At the r2SCAN+rVV10 level, (Zn, Zr) co-doped layered hexagonal AlN with 8.33% Zn and 8.33% Zr on the cation sites, layers held flat (epitaxial constraint: wurtzite-phase (0001), biaxial strain +2%, single quasirandom configuration, Al40Zn4Zr4N48) shows a mean Bader charge of Al of 2.52 e, a mean Bader charge of Zn of 1.13 e, a mean Bader charge of Zr of 2.30 e and a mean Bader charge of N of -2.39 e.

At the r2SCAN+rVV10 level, (Mg, Sn) co-doped layered hexagonal AlN with 8.33% Mg and 8.33% Sn on the cation sites, layers held flat (fully relaxed, single Al40Mg4Sn4N48 SQS) shows a mean Bader charge of Al of 2.52 e, a mean Bader charge of Mg of 1.71 e, a mean Bader charge of Sn of 2.19 e and a mean Bader charge of N of -2.43 e.

According to r2SCAN+rVV10, layered hexagonal (held flat) Al0.75Sc0.25N with C on 2.08% of the anion sites and O on 2.08% of the anion sites (fully relaxed, single Al36Sc12CN46O SQS) has a mean Bader charge of Al of 2.51 e, a mean Bader charge of Sc of 1.88 e, a mean Bader charge of N of -2.36 e, a mean Bader charge of O of -1.61 e and a mean Bader charge of C of -2.77 e.

At the r2SCAN+rVV10 level, Ca/Sn co-doped rocksalt AlN with 25% Ca and 25% Sn on the cation sites (fully relaxed, single Al24Ca12Sn12N48 SQS) shows a mean Bader charge of Al of 2.49 e, a mean Bader charge of Sn of 2.10 e, a mean Bader charge of Ca of 1.43 e and a mean Bader charge of N of -2.13 e.

According to r2SCAN+rVV10, polar orthorhombic (Pca21) Hf0.5Zr0.5O2 with Al on 3.12% of the cation sites and H on 1.56% of the anion sites (stress-free, one quasi-random Zr16Hf15AlO63H cell) has a mean Bader charge of Al of 2.60 e, a mean Bader charge of Hf of 2.72 e, a mean Bader charge of Zr of 2.69 e, a mean Bader charge of O of -1.36 e and a mean Bader charge of H of -0.61 e.

At the r2SCAN+rVV10 level, (Mg, Si) co-doped layered hexagonal Al0.75Sc0.25N with 8.33% Mg and 8.33% Si on the cation sites, layers held flat (fully relaxed, single Al28Sc12Si4Mg4N48 SQS) shows a mean Bader charge of Al of 2.51 e, a mean Bader charge of Si of 3.12 e, a mean Bader charge of Sc of 1.88 e, a mean Bader charge of Mg of 1.70 e and a mean Bader charge of N of -2.34 e.

At the r2SCAN+rVV10 level, Mg/Si co-doped rocksalt Al0.67Sc0.33N with 4.17% Mg and 4.17% Si on the cation sites (fully relaxed, single Al28Sc16Si2Mg2N48 SQS) shows a mean Bader charge of Al of 2.52 e, a mean Bader charge of Sc of 1.89 e, a mean Bader charge of Mg of 1.71 e, a mean Bader charge of Si of 3.07 e and a mean Bader charge of N of -2.30 e.

At the r2SCAN+rVV10 level, (Be, Ti) co-doped layered hexagonal AlN with 12.5% Be and 12.5% Ti on the cation sites, layers held flat (fully relaxed, single Al36Be6Ti6N48 SQS) shows a mean Bader charge of Al of 2.52 e, a mean Bader charge of Ti of 2.06 e, a mean Bader charge of Be of 1.75 e and a mean Bader charge of N of -2.37 e.

According to r2SCAN+rVV10, polar o-ZrO2 with 12.5% of the cations replaced by Al and 3.12% of the O sites left vacant as compensation ((111) epitaxial film, 0% biaxial strain, alloy modeled by one Zr28Al4O62 SQS) (remark: the polar phase is strongly distorted) has a mean Bader charge of Al of 2.59 e, a mean Bader charge of Zr of 2.68 e and a mean Bader charge of O of -1.38 e.

According to r2SCAN+rVV10, Mg/Hf co-doped zinc-blende Al0.75Sc0.25N (8.33% Mg and 8.33% Hf, as fractions of cation sites) (fully relaxed, single Al28Sc12Hf4Mg4N48 SQS) has a mean Bader charge of Al of 2.48 e, a mean Bader charge of Sc of 1.86 e, a mean Bader charge of Mg of 1.69 e, a mean Bader charge of Hf of 2.28 e and a mean Bader charge of N of -2.24 e.